An O atom (bonded to 4 In; 3.21 Å from the defect) at an O vacancy (charge 0; the missing O was bonded to 3 In; nearest metals In at 1.7 Å, In at 1.8 Å, In at 2.8 Å, In at 3.3 Å and In at 3.7 Å) in amorphous indium zinc oxide with an atomic In:Zn ratio of 2:1 was studied in r2SCAN (remark: such values missed their lab check; a learned potential made the glass; the sign means little, as η is near 1), where its quadrupole coupling C_Q of ¹⁷O equals -1.96 MHz and its field-gradient asymmetry η equals 0.93. Within r2SCAN with semicore states, an O atom (bonded to 1 In and 3 Zn at 1.94 to 2.40 Å) in amorphous indium zinc oxide with an atomic In:Zn ratio of 1:3 (quenched sample no. 2, free of defects) (remark: such values missed their lab check; a learned potential made the glass; the sign means little, as η is near 1) is found to have a quadrupole coupling C_Q of ¹⁷O of 1.27 MHz. An O atom (bonded to 1 Ga and 3 Zn; 2.92 Å from the defect) at an O vacancy (charge 0; the missing O was bonded to 2 Ga and 1 Zn; nearest metals Ga at 1.6 Å, Ga at 1.6 Å, Zn at 2.9 Å, Zn at 3.4 Å and Zn at 3.4 Å) in amorphous gallium zinc oxide with an atomic Ga:Zn ratio of 1:2 was studied in r2SCAN (remark: such values missed their lab check; a learned potential made the glass; includes a lasting rearrangement of the glass), where its quadrupole coupling C_Q of ¹⁷O equals 2.51 MHz and its field-gradient asymmetry η equals 0.78. An O atom (bonded to 2 In and 1 Zn; 2.68 Å from the defect) at interstitial H (charge -1; as H on metal; nearest metals Zn at 1.6 Å, Zn at 1.7 Å, In at 3.2 Å, In at 3.2 Å and Ga at 3.3 Å) in amorphous-phase InGaZnO4 was studied in r2SCAN (remark: such values missed their lab check; a learned potential made the glass; usually not the lowest form at this charge), where its quadrupole coupling C_Q of ¹⁷O equals 4.98 MHz and its field-gradient asymmetry η equals 0.45. Within r2SCAN, an O atom (bonded to 4 Zn; 3.40 Å from the defect) at an O vacancy holding one H (charge +1; as H on metal; the missing O was bonded to 2 In and 2 Zn; nearest metals Zn at 1.8 Å, In at 2.1 Å, In at 2.5 Å, Zn at 2.6 Å and In at 3.1 Å) in a-In–Ga–Zn–O with cation ratio In:Ga:Zn = 3:1:2 (remark: such values missed their lab check; a learned potential made the glass) is found to have a quadrupole coupling C_Q of ¹⁷O of 2.03 MHz and a field-gradient asymmetry η of 0.74. Within LAK on r2SCAN geometries, an O atom (bonded to 4 In; 3.17 Å from the defect) at interstitial H (charge +1; as a hydroxyl; nearest metals In at 2.6 Å, In at 2.8 Å, In at 2.9 Å, In at 3.2 Å and In at 3.3 Å) in amorphous-phase In2O3 (remark: such values missed their lab check; a learned potential made the glass) is found to have a quadrupole coupling C_Q of ¹⁷O of 2.29 MHz. An O atom (bonded to 4 Zn; 2.79 Å from the defect) at an O vacancy holding one H (charge -1; as H on metal; the missing O was bonded to 1 Ga and 3 Zn; nearest metals Zn at 1.4 Å, Zn at 1.9 Å, Zn at 2.0 Å, Ga at 2.3 Å and Zn at 3.3 Å) in amorphous gallium zinc oxide with an atomic Ga:Zn ratio of 1:5 was studied in LAK on r2SCAN geometries (remark: such values missed their lab check; a learned potential made the glass; it may ionize in a larger cell; metals trap two of the electrons, and in HSE06 such forms are almost never as stable as charge +1), where its quadrupole coupling C_Q of ¹⁷O equals 1.63 MHz. An O atom (bonded to 3 Ga; 3.72 Å from the defect) at interstitial H (charge +1; as a hydroxyl; nearest metals In at 2.4 Å, Ga at 2.5 Å, In at 2.6 Å, Ga at 3.0 Å and Ga at 3.4 Å) in amorphous In-Ga oxide (In:Ga = 1:5) was studied in r2SCAN (remark: such values missed their lab check; a learned potential made the glass), where its quadrupole coupling C_Q of ¹⁷O equals 3.90 MHz and its field-gradient asymmetry η equals 0.88. An O atom (bonded to 2 In and 1 Ga; 3.66 Å from the defect) at an O vacancy (charge +2; the missing O was bonded to 2 In and 1 Zn; nearest metals Zn at 2.1 Å, In at 2.4 Å, In at 2.4 Å, Zn at 3.0 Å and In at 3.3 Å) in a-In–Ga–Zn–O with cation ratio In:Ga:Zn = 5:1:6 was studied in r2SCAN (remark: such values missed their lab check; a learned potential made the glass; includes a lasting rearrangement of the glass), where its quadrupole coupling C_Q of ¹⁷O equals 4.00 MHz and its field-gradient asymmetry η equals 0.89. An O atom (bonded to 3 In; 3.61 Å from the defect) at interstitial H (charge -1; as H on metal; nearest metals Zn at 1.7 Å, In at 2.0 Å, Ga at 2.5 Å, Zn at 3.0 Å and In at 3.1 Å) in amorphous In-Ga-Zn oxide (In:Ga:Zn = 4:2:3) was studied in HSE06 on r2SCAN geometries (remark: such values missed their lab check; a learned potential made the glass; usually not the lowest form at this charge; includes a lasting rearrangement of the glass), where its quadrupole coupling C_Q of ¹⁷O equals 6.47 MHz. Within r2SCAN, an O atom (neighbours Ga at 1.82 Å (which has 4 O), In at 2.05 Å (5 O), In at 2.22 Å (7 O); 2.52 Å from the defect) at an O vacancy holding two H (charge 0; as two H on metals; the missing O was bonded to 1 In and 2 Ga; nearest metals Ga at 1.8 Å, In at 2.2 Å, Ga at 2.5 Å, Ga at 2.9 Å and Ga at 3.5 Å) in amorphous indium gallium oxide with an atomic In:Ga ratio of 3:1 (remark: such values missed their lab check; a learned potential made the glass) is found to have a quadrupole coupling C_Q of ¹⁷O of 5.74 MHz and a field-gradient asymmetry η of 0.14. An O atom (bonded to 1 In and 3 Zn at 1.95 to 2.17 Å) in amorphous indium zinc oxide with an atomic In:Zn ratio of 1:1 (quenched sample no. 3, free of defects) was studied in LAK on r2SCAN geometries (remark: such values missed their lab check; a learned potential made the glass), where its quadrupole coupling C_Q of ¹⁷O equals -2.94 MHz. An O atom (bonded to 1 In, 1 Ga and 2 Zn at 1.83 to 2.56 Å) in a-In–Ga–Zn–O with cation ratio In:Ga:Zn = 2:1:1 (quenched sample no. 4, free of defects) was studied in r2SCAN (remark: such values missed their lab check; a learned potential made the glass; the sign means little, as η is near 1), where its quadrupole coupling C_Q of ¹⁷O equals -3.04 MHz and its field-gradient asymmetry η equals 0.95. Within LAK on r2SCAN geometries, an O atom (bonded to 1 Ga and 2 Zn; 3.59 Å from the defect) at an O vacancy holding one H (charge +1; as H on metal; the missing O was bonded to 1 In and 3 Zn; nearest metals Zn at 1.7 Å, Zn at 1.9 Å, In at 2.2 Å, Zn at 2.5 Å and Ga at 3.6 Å) in amorphous In-Ga-Zn oxide (In:Ga:Zn = 1:1:4) (remark: such values missed their lab check; a learned potential made the glass; the sign means little, as η is near 1) is found to have a quadrupole coupling C_Q of ¹⁷O of -4.41 MHz. An O atom (bonded to 1 In, 1 Ga and 1 Zn; 3.59 Å from the defect) at interstitial H (charge +1; as a hydroxyl; nearest metals Ga at 2.4 Å, Ga at 2.6 Å, In at 2.8 Å, Zn at 3.1 Å and In at 3.3 Å) in a-In–Ga–Zn–O with cation ratio In:Ga:Zn = 1:1:2 was studied in HSE06 on r2SCAN geometries (remark: such values missed their lab check; a learned potential made the glass), where its quadrupole coupling C_Q of ¹⁷O equals 5.69 MHz. Within LAK on r2SCAN geometries, an O atom (bonded to 2 In and 1 Zn at 1.91 to 2.22 Å) in a-In–Ga–Zn–O with cation ratio In:Ga:Zn = 2:1:2 (quenched sample no. 1, free of defects) (remark: such values missed their lab check; a learned potential made the glass) is found to have a quadrupole coupling C_Q of ¹⁷O of 2.86 MHz. Within LAK on r2SCAN geometries, an O atom (bonded to 2 Ga and 1 Zn; 3.85 Å from the defect) at an O vacancy holding one H (charge +1; as H on metal; the missing O was bonded to 1 In, 1 Ga and 1 Zn; nearest metals Zn at 1.8 Å, In at 2.2 Å, Ga at 2.7 Å, Zn at 3.3 Å and Zn at 3.7 Å) in a-In–Ga–Zn–O with cation ratio In:Ga:Zn = 1:3:2 (remark: such values missed their lab check; a learned potential made the glass) is found to have a quadrupole coupling C_Q of ¹⁷O of 3.78 MHz. An O atom (bonded to 3 In; 3.77 Å from the defect) at an O vacancy holding two H (charge +2; as one H on metal and a hydroxyl; the missing O was bonded to 4 In; nearest metals In at 2.1 Å, In at 2.2 Å, In at 2.3 Å, In at 2.7 Å and In at 3.6 Å) in a-In–Ga–Zn–O with cation ratio In:Ga:Zn = 4:1:1 was studied in LAK on r2SCAN geometries (remark: such values missed their lab check; a learned potential made the glass; includes a lasting rearrangement of the glass), where its quadrupole coupling C_Q of ¹⁷O equals 4.73 MHz. An O atom (bonded to 1 In and 3 Zn; 3.78 Å from the defect) at interstitial H (charge -1; as H on metal; nearest metals In at 1.8 Å, In at 2.3 Å, In at 2.4 Å, Zn at 2.7 Å and In at 3.4 Å) in amorphous In-Ga-Zn oxide (In:Ga:Zn = 5:1:3) was studied in r2SCAN (remark: such values missed their lab check; a learned potential made the glass; usually not the lowest form at this charge; includes a lasting rearrangement of the glass), where its quadrupole coupling C_Q of ¹⁷O equals 2.55 MHz and its field-gradient asymmetry η equals 0.31. An O atom (bonded to 1 In and 2 Ga; 3.53 Å from the defect) at interstitial H (charge +1; as a hydroxyl; nearest metals Ga at 2.4 Å, Zn at 2.7 Å, In at 2.7 Å, Ga at 2.8 Å and In at 3.0 Å) in amorphous In-Ga-Zn oxide (In:Ga:Zn = 1:2:1) was studied in HSE06 on r2SCAN geometries (remark: such values missed their lab check; a learned potential made the glass), where its quadrupole coupling C_Q of ¹⁷O equals 5.79 MHz. Within r2SCAN, an O atom (bonded to 1 In and 2 Ga; to 2 In and 1 Ga without the defect; 2.08 Å from the defect) at an O vacancy holding one H (charge +1; as H on metal; the missing O was bonded to 2 In and 2 Ga; nearest metals Ga at 1.8 Å, Ga at 2.2 Å, In at 2.3 Å, In at 2.7 Å and Ga at 3.5 Å) in amorphous indium gallium oxide with an atomic In:Ga ratio of 1:2 (remark: such values missed their lab check; a learned potential made the glass; includes a lasting rearrangement of the glass) is found to have a quadrupole coupling C_Q of ¹⁷O of 4.34 MHz and a field-gradient asymmetry η of 0.39. An O atom (bonded to 1 Ga and 3 Zn; 3.61 Å from the defect) at an O vacancy holding one H (charge -1; as H on metal; the missing O was bonded to 1 Ga and 2 Zn; nearest metals Ga at 1.5 Å, Zn at 1.7 Å, Zn at 1.8 Å, Zn at 2.7 Å and Ga at 3.3 Å) in a-In–Ga–Zn–O with cation ratio In:Ga:Zn = 1:3:6 was studied in LAK on r2SCAN geometries (remark: such values missed their lab check; a learned potential made the glass; metals trap two of the electrons, and in HSE06 such forms are almost never as stable as charge +1; the sign means little, as η is near 1), where its quadrupole coupling C_Q of ¹⁷O equals 1.22 MHz. Within HSE06 on r2SCAN geometries, an O atom (bonded to 4 In; 2.81 Å from the defect) at interstitial H (charge +1; as a hydroxyl; nearest metals In at 2.6 Å, Ga at 2.6 Å, In at 2.7 Å, Ga at 2.7 Å and Ga at 3.0 Å) in amorphous In-Ga-Zn oxide (In:Ga:Zn = 2:2:1) (remark: such values missed their lab check; a learned potential made the glass) is found to have a quadrupole coupling C_Q of ¹⁷O of 1.39 MHz. An O atom (bonded to 3 Ga at 1.85 to 1.95 Å) in a-In–Ga–Zn–O with cation ratio In:Ga:Zn = 2:3:1 (quenched sample no. 1, free of defects) was studied in LAK on r2SCAN geometries (remark: such values missed their lab check; a learned potential made the glass), where its quadrupole coupling C_Q of ¹⁷O equals 5.40 MHz.